Computed values

[HSE06] chalcopyrite zinc tin diphosphide: theoretical smallest direct gap = 1.727 eV; vs expt.: band gap 1.45 eV (chalcopyrite)
[rVV10] Pd2BiTe (P-6m2): density of states within about 0.2 eV of the Fermi level = 0.546 states/eV per atom, mean Fermi velocity = 5.550 10⁵ m/s